Simulation summary

[r2SCAN+rVV10] beta-zirconium nitride chloride: ΔE_f = -2.2 eV per atom
[HSE06+SOC] LaMgSn2 (space group I-42m), holes: S at carrier concentration 1e+18 cm⁻³ and T = 900 K = 12 μV K⁻¹, S at carrier concentration 1e+19 cm⁻³ and T = 900 K = 12 μV K⁻¹, S at carrier concentration 1e+20 cm⁻³ and T = 900 K = 14 μV K⁻¹, S at carrier concentration 1e+21 cm⁻³ and T = 900 K = 28 μV K⁻¹
[r2SCAN+U] BiCrTeO6 (space group P-31c, #163): Bi-projected mean phonon frequency = 92 1/cm, Cr-projected mean phonon frequency = 325 1/cm, Te-projected mean phonon frequency = 254 1/cm, O-projected mean phonon frequency = 447 1/cm
[r2SCAN meta-GGA] CsBrO3 (space group R3m): Kurtz–Perry effective second-harmonic generation coefficient d_KP = 1.01 pm/V, maximum SHG coefficient d for parallel pump and harmonic polarizations = 1.32 pm/V, Miller's rule coefficient Δ = 0.200 pm/V